Calculated properties

| Formula | System | Method | Remark | Result |
|---|---|---|---|---|
| amorphous InGaZnO4 of low density (4.75 g/cm³) | In atom (bonded to 5 O; 3.65 Å from the defect) at interstitial H (charge -1; as a hydroxyl; nearest metals Ga at 2.4 Å, Ga at 2.5 Å, Zn at 2.5 Å, Zn at 3.2 Å and In at 3.4 Å) | HSE06 on r2SCAN geometries | such values missed their lab check, which had only other elements; a learned potential made the glass; metals trap two of the electrons, and in HSE06 such forms are almost never as stable as charge +1; includes a lasting rearrangement of the glass; the sign means little, as η is near 1 | ¹¹⁵In quadrupole coupling C_Q (eQV_zz/h) 277 MHz |
| amorphous phase of In-Ga-Zn-O with 10:1:1 cation stoichiometry | In atom (bonded to 6 O at 2.15 to 2.32 Å), undefected host, quenched structure no. 1 | HSE06 on r2SCAN geometries | such values missed their lab check, which had only other elements; a learned potential made the glass; the sign means little, as η is near 1 | ¹¹⁵In quadrupole coupling C_Q (eQV_zz/h) 147 MHz |
| amorphous phase of In-Ga-Zn-O with 5:1:3 cation stoichiometry | In atom (bonded to 5 O at 2.06 to 2.30 Å), undefected host, quenched structure no. 1 | r2SCAN with semicore states | such values missed their lab check, which had only other elements; a learned potential made the glass | ¹¹⁵In quadrupole coupling C_Q (eQV_zz/h) -255 MHz |
| amorphous phase of In-Ga-Zn-O with 3:1:2 cation stoichiometry | In atom (bonded to 5 O; 3.70 Å from the defect) at an O vacancy holding one H (charge +1; as H on metal; the missing O was bonded to 1 In, 1 Ga and 2 Zn; nearest metals Zn at 2.0 Å, Zn at 2.0 Å, In at 2.5 Å, Ga at 2.9 Å and Ga at 3.2 Å) | LAK on r2SCAN geometries | such values missed their lab check, which had only other elements; a learned potential made the glass | ¹¹⁵In quadrupole coupling C_Q (eQV_zz/h) 222 MHz |
| amorphous In-Zn oxide (In:Zn = 5:1) | In atom (bonded to 5 O; 3.77 Å from the defect) at an O vacancy (charge +2; the missing O was bonded to 4 In and 1 Zn; nearest metals Zn at 2.2 Å, In at 2.5 Å, In at 2.6 Å, In at 2.7 Å and In at 2.8 Å) | HSE06 on r2SCAN geometries | such values missed their lab check, which had only other elements; a learned potential made the glass | ¹¹⁵In quadrupole coupling C_Q (eQV_zz/h) -325 MHz |
| amorphous In-Ga oxide (In:Ga = 1:1) | In atom (bonded to 6 O; 3.82 Å from the defect) at interstitial H (charge -1; as a hydroxyl; nearest metals Ga at 2.4 Å, Ga at 2.4 Å, Ga at 2.6 Å, In at 2.9 Å and In at 3.1 Å) | r2SCAN | such values missed their lab check, which had only other elements; a learned potential made the glass; it may ionize in a larger cell; metals trap two of the electrons, and in HSE06 such forms are almost never as stable as charge +1; includes a lasting rearrangement of the glass | ¹¹⁵In quadrupole coupling C_Q (eQV_zz/h) -355 MHz; EFG asymmetry parameter η 0.41 |
| In2O3 in the amorphous phase | In atom (bonded to 6 O; 3.89 Å from the defect) at an O vacancy (charge +2; the missing O was bonded to 4 In; nearest metals In at 2.5 Å, In at 2.6 Å, In at 2.6 Å, In at 2.8 Å and In at 3.3 Å) | HSE06 on r2SCAN geometries | such values missed their lab check, which had only other elements; a learned potential made the glass; the sign means little, as η is near 1 | ¹¹⁵In quadrupole coupling C_Q (eQV_zz/h) 60 MHz |
| amorphous phase of In-Ga-Zn-O with 4:2:3 cation stoichiometry | In atom (bonded to 6 O; to 7 O without the defect; 3.45 Å from the defect) at an O vacancy (charge 0; the missing O was bonded to 2 In and 2 Zn; nearest metals In at 2.1 Å, Zn at 2.1 Å, Zn at 2.6 Å, In at 3.2 Å and In at 3.5 Å) | HSE06 on r2SCAN geometries | such values missed their lab check, which had only other elements; a learned potential made the glass; it may ionize in a larger cell; includes a lasting rearrangement of the glass | ¹¹⁵In quadrupole coupling C_Q (eQV_zz/h) 141 MHz |
| amorphous phase of In-Ga-Zn-O with 3:2:1 cation stoichiometry | In atom (bonded to 6 O; 3.88 Å from the defect) at an O vacancy (charge 0; the missing O was bonded to 2 In and 2 Ga; nearest metals In at 1.9 Å, Ga at 2.2 Å, In at 2.3 Å, Ga at 2.4 Å and In at 2.9 Å) | r2SCAN | such values missed their lab check, which had only other elements; a learned potential made the glass; the sign means little, as η is near 1 | ¹¹⁵In quadrupole coupling C_Q (eQV_zz/h) -308 MHz; EFG asymmetry parameter η 0.99 |
| amorphous In-Ga-O with In:Ga = 3:1 | In atom (bonded to 5 O and 1 H; to 6 O without the defect; 2.25 Å from the defect) at an O vacancy holding two H (charge +2; as one H on metal and a hydroxyl; the missing O was bonded to 3 In; nearest metals In at 1.8 Å, In at 2.2 Å, In at 2.3 Å, In at 3.7 Å and In at 3.7 Å) | LAK on r2SCAN geometries | such values missed their lab check, which had only other elements; a learned potential made the glass; the sign means little, as η is near 1 | ¹¹⁵In quadrupole coupling C_Q (eQV_zz/h) -139 MHz |
| amorphous phase of In-Ga-Zn-O with 1:2:1 cation stoichiometry | In atom (bonded to 6 O; 3.54 Å from the defect) at an O vacancy holding two H (charge 0; as two H on metals; the missing O was bonded to 1 Ga and 3 Zn; nearest metals Zn at 1.7 Å, Zn at 1.9 Å, Zn at 1.9 Å, Ga at 2.4 Å and In at 3.5 Å) | LAK on r2SCAN geometries | such values missed their lab check, which had only other elements; a learned potential made the glass; includes a lasting rearrangement of the glass | ¹¹⁵In quadrupole coupling C_Q (eQV_zz/h) 108 MHz |
| amorphous phase of In-Ga-Zn-O with 2:1:1 cation stoichiometry | In atom (bonded to 5 O; 3.18 Å from the defect) at interstitial H (charge +1; as a hydroxyl; nearest metals Zn at 2.5 Å, In at 2.7 Å, In at 2.8 Å, In at 3.2 Å and In at 3.2 Å) | r2SCAN | such values missed their lab check, which had only other elements; a learned potential made the glass | ¹¹⁵In quadrupole coupling C_Q (eQV_zz/h) -105 MHz; EFG asymmetry parameter η 0.52 |
| amorphous In-Ga-Zn oxide (In:Ga:Zn = 5:1:6) | In atom (bonded to 6 O at 2.17 to 2.38 Å), defect-free, quenched sample 1 | HSE06 on r2SCAN geometries | such values missed their lab check, which had only other elements; a learned potential made the glass | ¹¹⁵In quadrupole coupling C_Q (eQV_zz/h) -170 MHz |
| amorphous phase of In-Ga-Zn-O with 4:1:1 cation stoichiometry | In atom (bonded to 6 O at 2.12 to 2.26 Å), undefected host, quenched structure no. 3 | r2SCAN | such values missed their lab check, which had only other elements; a learned potential made the glass; the sign means little, as η is near 1 | ¹¹⁵In quadrupole coupling C_Q (eQV_zz/h) 114 MHz; EFG asymmetry parameter η 0.91 |
| amorphous phase of In-Ga-Zn-O with 3:1:1 cation stoichiometry | In atom (bonded to 6 O; 3.40 Å from the defect) at an O vacancy holding one H (charge +1; as H on metal; the missing O was bonded to 2 In, 1 Ga and 1 Zn; nearest metals Ga at 1.9 Å, In at 2.4 Å, In at 2.5 Å, Zn at 2.6 Å and In at 3.4 Å) | r2SCAN | such values missed their lab check, which had only other elements; a learned potential made the glass | ¹¹⁵In quadrupole coupling C_Q (eQV_zz/h) -251 MHz; EFG asymmetry parameter η 0.65 |
| amorphous In-Zn-O with In:Zn = 1:1 | In atom (with a share of the trapped electrons; neighbours O at 2.16, 2.17 and 2.17 Å; nearest metal In at 2.93 Å; 3.91 Å from the defect) at interstitial H (charge -1; as a hydroxyl; nearest metals Zn at 2.5 Å, Zn at 2.5 Å, Zn at 2.6 Å, In at 2.6 Å and In at 2.6 Å) | LAK on r2SCAN geometries | such values missed their lab check, which had only other elements; a learned potential made the glass; metals trap two of the electrons, and in HSE06 such forms are almost never as stable as charge +1 | ¹¹⁵In quadrupole coupling C_Q (eQV_zz/h) -362 MHz; EFG asymmetry parameter η 0.18 |